Simulation summary

| Crystal | Space group | Method | ΔE_f [eV per atom] |
|---|---|---|---|
| Rb2GdScO4 | Pc | DFT (r2SCAN) | -2.82 |
| Na2Co5O10 | P-1 | r2SCAN+U+rVV10 | -1.22 |